Simulation summary

SiC [No. 186], vacancy on the Si sublattice at the C core of the 30° Shockley partial in the basal plane, 4H polytype, Burgers vector 1/3⟨1-100⟩, line along ⟨11-20⟩, glide plane (0001), core structure: glide set, with its core atoms paired along the line, one defect per 12.3 Å of line; r2SCAN meta-GGA (remark: this method missed its lab check in Si; a neighbour fills the vacancy at the core or in the bulk); binding energy to the dislocation (positive if they attract, Fermi level 0.44 eV above the valence band): 2.19 eV; binding energy to the dislocation (positive if they attract, Fermi level 1.85 eV above the valence band): 2.87 eV
Si [No. 227], Co substituting for Si at the interstitial-type Frank partial, Burgers vector 1/3⟨111⟩, line along ⟨110⟩, fault plane (111), core structure: 5/7 ring, with every atom fourfold, one defect per 15.4 Å of line; HSE06 on r2SCAN geometries (remark: the same calculation in r2SCAN missed its lab check); binding energy to the dislocation (positive if they attract, Fermi level 0.19 eV above the valence band): 1.65 eV; binding energy to the dislocation (positive if they attract, Fermi level 0.8 eV above the valence band): 1.32 eV
Mo [Im-3m], Ag on Mo's site at the 1/2⟨111⟩ screw dislocation, Burgers vector 1/2⟨111⟩, line along ⟨111⟩, one defect per 8.1 Å of line; RPBE on PBEsol geometries (remark: the same calculation in r2SCAN missed its lab check in other metals); binding energy to the dislocation (positive if they attract): 0.86 eV
GaAs [No. 216], Ga_As at the As core of the 30° Shockley partial dislocation, Burgers vector 1/6⟨112⟩, line along ⟨110⟩, glide plane (111), core structure: glide set, with its core atoms paired along the line, one defect per 16.0 Å of line; r2SCAN meta-GGA (remark: this method missed its lab check in Si); binding energy to the dislocation (positive if they attract, charge 0): 1.25 eV